DFT results

## Cu2TlSe2 [I4/mmm]
SevenNet-l3i5 (machine-learned potential) results
atomic volume: 21.6 Å³ per atom